First-principles data

We ran DFT (PBEsol) on Mn2OSe [Fdd2] (remark: doubtful: it relaxed to a cell whose proportions differ from the given one's by over 8%) and found that its reciprocal of the direction-averaged inverse hole effective mass is 1.009 m0 and its maximum site-projected spin moment is 3.513 Bohr magnetons.
We ran PBEsol+D3 on Ba3MgO4 [Cmmm] and found that its reciprocal of the direction-averaged inverse hole effective mass is 0.800 m0.
When Ge4S7O [Cm] is calculated with hybrid DFT (HSE06), the reciprocal of the direction-averaged inverse hole effective mass is 0.493 m0.
When K3Mg2F7 (potassium magnesium fluoride) [I4/mmm] is calculated with DFT (PBEsol), the reciprocal of the direction-averaged inverse hole effective mass is 3.404 m0, the isotropic shear modulus μ (Hill approximation) is 32.49 GPa, the Hill Young's modulus E_H is 81.87 GPa, the elastic stiffness constant C11 is 113.0 GPa and the elastic stiffness constant C12 is 29.59 GPa.
We ran HSE06+D3(BJ) on InSiTe3 [R-3] (remark: doubtful) and found that its reciprocal of the direction-averaged inverse hole effective mass is 0.383 m0.
When ScNaGeO4 [I-4] is calculated with DFT (PBEsol) (remark: doubtful), the reciprocal of the direction-averaged inverse hole effective mass is 4.536 m0.
When ordered Hg0.25Zn0.75Te [P3m1] is calculated with TASK, the reciprocal of the direction-averaged inverse hole effective mass is 0.301 m0.
When KPN2 [Fd-3m] is calculated with hybrid DFT (HSE06) (remark: doubtful), the reciprocal of the direction-averaged inverse hole effective mass is 0.678 m0.
When the La-Ni-Bi compound LaNiBi [F-43m] is calculated with DFT (PBEsol), the reciprocal of the direction-averaged inverse hole effective mass is 0.178 m0, the isotropic shear modulus μ (Hill approximation) is 42.40 GPa, the Hill Young's modulus E_H is 108.3 GPa, the elastic stiffness constant C11 is 181.0 GPa and the elastic stiffness constant C12 is 31.09 GPa.
When Rb2TlKH4 (rubidium thallium potassium hydride) [Cmmm] is calculated with rev-vdW-DF2, the reciprocal of the direction-averaged inverse hole effective mass is 0.652 m0, the isotropic shear modulus μ (Hill approximation) is 9.77 GPa, the Hill Young's modulus E_H is 24.70 GPa, the VRH Poisson's ratio is 0.264 and the longitudinal sound speed in the polycrystalline material is 2.828 km/s.
When In2CdSiO6 [R3] is calculated with rVV10 (remark: doubtful), the reciprocal of the direction-averaged inverse hole effective mass is 1.580 m0.
We ran AM05 on MgPb2S3 (magnesium lead sulfide) [Immm] (remark: doubtful) and found that its reciprocal of the direction-averaged inverse hole effective mass is 0.272 m0.
When ordered Mg0.2Cd0.8Se [I-4] is calculated with DFT (PBEsol), the reciprocal of the direction-averaged inverse hole effective mass is 0.223 m0, the isotropic shear modulus μ (Hill approximation) is 15.24 GPa, the Hill Young's modulus E_H is 41.57 GPa, the elastic stiffness constant C11 is 67.35 GPa and the elastic stiffness constant C12 is 40.29 GPa.
We ran DFT (r2SCAN) on ordered Cd0.4Zn0.6Te [R3m] and found that its reciprocal of the direction-averaged inverse hole effective mass is 0.291 m0.
We ran PBEsol+SOC on Li2CrInO4 (lithium chromium indium oxide) [C2/m] and found that its reciprocal of the direction-averaged inverse hole effective mass is 3.163 m0, its maximum site-projected spin moment is 2.716 Bohr magnetons and its magnitude of the largest atomic orbital magnetic moment is 0.029 Bohr magnetons.
We ran DFT (r2SCAN) on La3BiO3 [C2/m] and found that its reciprocal of the direction-averaged inverse hole effective mass is 0.311 m0.
When ZnTl2GeS4 [I-42m] is calculated with DFT (PBEsol), the reciprocal of the direction-averaged inverse hole effective mass is 0.644 m0.
When Cd3Zn3SeTe5 [P3m1] is calculated with DFT (PBEsol) (remark: doubtful: the gap is so narrow that the bands may be inverted), the reciprocal of the direction-averaged inverse hole effective mass is 0.170 m0.
When CdNa2GeS4 [I-4] is calculated with DFT (r2SCAN) (remark: doubtful), the reciprocal of the direction-averaged inverse hole effective mass is 1.357 m0.
When Cd2SrWO6 (cadmium strontium tungsten oxide) [C2/m] is calculated with DFT (r2SCAN), the reciprocal of the direction-averaged inverse hole effective mass is 2.174 m0.
We ran TASK on Ga2InSbAs2 [Imm2] and found that its reciprocal of the direction-averaged inverse hole effective mass is 0.083 m0.
We ran DFT (PBEsol) on GaScAg2SSe3 [P1] and found that its reciprocal of the direction-averaged inverse hole effective mass is 0.833 m0, its isotropic shear modulus μ (Hill approximation) is 11.39 GPa, its Hill Young's modulus E_H is 32.01 GPa, its highest phonon frequency at q = 0 for the cell used in the calculation is 350.1 1/cm, its alloy formation enthalpy from the C2 parent compounds Ag2Ga2SSe3 and Ag2Sc2SSe3 is 6.845 meV atom⁻¹ and its VRH Poisson's ratio is 0.405.
When Mg4Cd2TeSe5 [P1] is calculated with mTASK, the reciprocal of the direction-averaged inverse hole effective mass is 0.775 m0.
We ran vdW-DF3-opt2 on Al4PAs2Sb [P-42m] and found that its reciprocal of the direction-averaged inverse hole effective mass is 0.246 m0.
When FrLuSe2 (francium lutetium selenide) [P6_3/mmc] is calculated with r2SCAN+SOC, the reciprocal of the direction-averaged inverse hole effective mass is 0.490 m0.
We ran DFT (r2SCAN) on MgSc2ZrO6 (magnesium scandium zirconium oxide) [R3] (remark: doubtful) and found that its reciprocal of the direction-averaged inverse hole effective mass is 2.941 m0.
When SbInO3 [Pnma] is calculated with r2SCAN+D4, the reciprocal of the direction-averaged inverse hole effective mass is 2.008 m0.
When NaBeAs [P4/nmm] is calculated with LDA+SOC, the reciprocal of the direction-averaged inverse hole effective mass is 0.250 m0.
When MgCdH2O2F2 [Pm] is calculated with DFT (PBEsol) (remark: doubtful), the reciprocal of the direction-averaged inverse hole effective mass is 1.864 m0.
When MgCd2ZnS4 (magnesium cadmium zinc sulfide) [P-42m] is calculated with DFT (LDA), the reciprocal of the direction-averaged inverse hole effective mass is 0.386 m0, the isotropic shear modulus μ (Hill approximation) is 21.82 GPa, the Hill Young's modulus E_H is 59.30 GPa, the highest phonon frequency at q = 0 for the cell used in the calculation is 353.0 1/cm, the alloy formation enthalpy from the P-43m parent compounds Mg3ZnS4 and Cd3ZnS4 is -0.638 meV atom⁻¹ and the VRH Poisson's ratio is 0.359.
We ran SCAN+rVV10 on RbKNaP (rubidium potassium sodium phosphide) [F-43m] and found that its reciprocal of the direction-averaged inverse hole effective mass is 0.539 m0.
We ran TASK on KNa2P (potassium sodium phosphide) [Pmmn] (remark: doubtful) and found that its reciprocal of the direction-averaged inverse hole effective mass is 1.098 m0.